Calculated properties

CuGePSe (space group R3m), neutral Ge vacancy, 28-atom cell, from the pure elements
functional: optB88-vdW
remark: doubtful: it includes the strain energy of another functional's geometry
formation energy: 1.26 eV

HfPdGe (space group P63mc), neutral Hf vacancy, 36-atom cell, from the pure elements
functional: r²SCAN
formation energy: 3.09 eV

rhombohedral CdZn₆Te₇ (space group R3m), neutral missing Te atom (site 5 of 7), 42-atom cell, from the pure elements
functional: LDA
remark: doubtful: it includes the strain energy of another functional's geometry
formation energy: 3.37 eV

cubic Tl₂CdMnF₆ (space group Fm3̄m), neutral Mn on the Tl site, 30-atom cell, from the pure elements
functional: r²SCAN
formation energy: 1.92 eV

SrPtZn (space group P4/nmm), neutral Pt vacancy, 24-atom cell, from the pure elements
functional: MACE-MPA-0 (machine-learned potential)
formation energy: 2.05 eV

tetragonal Cs₅AuO₂Se (space group P4/mmm), neutral Se on the Au site, 36-atom cell, from the pure elements
functional: r²SCAN
formation energy: 0.26 eV

Mg2RhAu4 (space group I4/mmm), neutral Rh-on-Au antisite, 28-atom cell, from the pure elements
functional: LDA
remark: doubtful: it includes the strain energy of another functional's geometry
formation energy: 1.05 eV

rhombohedral SrNiCu₂ (space group R3m), neutral C at an interstitial site, 32-atom cell, from the pure elements
functional: HSE06
remark: doubtful: it includes the strain energy of another functional's geometry
formation energy: 1.97 eV

IrNiSi (space group P4/nmm), neutral Ir vacancy, 24-atom cell, from the pure elements
functional: LAK
remark: doubtful: it includes the strain energy of another functional's geometry
formation energy: 0.45 eV

Y2Ni3IrGe4 (space group P-4m2), neutral Ni vacancy (4-fold site), 30-atom cell, from the pure elements
functional: HSE06
remark: doubtful: it includes the strain energy of another functional's geometry
formation energy: 1.54 eV

orthorhombic ZrSb (space group Cmcm), neutral missing Sb atom (9-fold site), 36-atom cell, Sb-rich
functional: HSE06
remark: doubtful: it includes the strain energy of another functional's geometry
formation energy: 3.17 eV

tetragonal Rh₃Al (space group P4/mbm), neutral Al on the Rh site (12-fold site), 32-atom cell, Al-rich
functional: r²SCAN
formation energy: -1.57 eV

tetragonal Ti₂Rh₉Zn (space group P4/mmm), neutral Rh on the Ti site, 48-atom cell, from the pure elements
functional: PET-OMAD-S (machine-learned potential)
formation energy: 2.61 eV

SrPdRuGe2 (space group I-4m2), neutral Ge vacancy, 25-atom cell, from the pure elements
functional: SCAN
remark: doubtful: it includes the strain energy of another functional's geometry
formation energy: 2.94 eV

Ge5Si9C2 (space group Pmm2), neutral Ge vacancy (next to 2 C and 2 Si), 32-atom cell, from the pure elements
functional: PBEsol
formation energy: 2.55 eV

NaLi2Sb (space group Fm-3m), neutral Sb vacancy, 32-atom cell, from the pure elements
functional: optB86b-vdW
remark: doubtful: it includes the strain energy of another functional's geometry
formation energy: 3.87 eV

LaCo2SiP (space group I4mm), neutral P vacancy, 25-atom cell, from the pure elements
functional: HSE06
remark: doubtful: it includes the strain energy of another functional's geometry
formation energy: 4.18 eV

trigonal BaYCu₂Ge₂ (space group P3̄m1), neutral missing Ge atom, 24-atom cell, from the pure elements
functional: optB88-vdW
remark: doubtful: it includes the strain energy of another functional's geometry
formation energy: 2.40 eV

LuGe2TaO8 (space group I-4), neutral Ge vacancy (site 1 of 2), 24-atom cell, from the pure elements
functional: PBEsol
formation energy: 10.30 eV

tetragonal Ba₂CaPd₃Bi₄ (space group P4̄m2), neutral missing Pd atom (5-fold site), 30-atom cell, from the pure elements
functional: MACE-MPA-0 (machine-learned potential)
formation energy: 0.78 eV

rhombohedral Al₇P₆As (space group R3m), neutral missing Al atom (site 2 of 7), 56-atom cell, from the pure elements
functional: r2SCAN+rVV10
remark: doubtful: it includes the strain energy of another functional's geometry
formation energy: 5.18 eV

anti-K2NiF4-type Ca₄Bi₂O, neutral missing Ca atom (14-fold site), 35-atom cell, from the pure elements
functional: r²SCAN
formation energy: 3.55 eV

monoclinic Hf₄SiC₂ (space group P2₁/m), neutral missing Si atom, 28-atom cell, from the pure elements
functional: r²SCAN
formation energy: 2.78 eV

cubic FrRbMnF₆ (space group F4̄3m), neutral Rb on the Fr site, 36-atom cell, from the pure elements
functional: HSE06
remark: doubtful: it includes the strain energy of another functional's geometry
formation energy: -0.26 eV

trigonal Pt₅S₄Se₆ (space group P3̄m1), neutral missing Se atom (site 3 of 3), 60-atom cell, from the pure elements
functional: r2SCAN+D3(BJ)
formation energy: 2.03 eV

tetragonal CaIn₂Bi (space group P4/mmm), neutral Ca self-interstitial, 32-atom cell, from the pure elements
functional: PET-OMat-S (machine-learned potential)
formation energy: 0.71 eV

rhombohedral In₅N₃P₂ (space group R3m), neutral missing N atom (site 1 of 3), 30-atom cell, from the pure elements
functional: mBEEF
remark: doubtful: it includes the strain energy of another functional's geometry
formation energy: 1.38 eV

RbKAgP (space group P21/m), neutral K-on-Rb antisite, 32-atom cell, from the pure elements
functional: r²SCAN
formation energy: -0.04 eV

cubic Cu₇Al (space group Fm3̄m), neutral missing Cu atom (next to 12 Cu), 32-atom cell, Al-rich
functional: MS-PBEl
remark: doubtful: it includes the strain energy of another functional's geometry
formation energy: 0.99 eV

triclinic HfTi₄N (space group P1̄), neutral Hf on the Ti site (14-fold site), 36-atom cell, from the pure elements
functional: SevenNet-l3i5 (machine-learned potential)
formation energy: 0.14 eV

monoclinic In₂Ga₃Al₂N₇ (space group Cm), neutral missing N atom (next to 3 Ga and 1 In), 42-atom cell, from the pure elements
functional: PET-OMat-S (machine-learned potential)
formation energy: 2.03 eV

tetragonal Sr₂Cu₃Se₂O₂ (space group I4/mmm), neutral missing Cu atom (4-fold site), 36-atom cell, from the pure elements
functional: PBEsol
remark: doubtful: a missing or small moment may come from starting with too little spin, or none
formation energy: 0.59 eV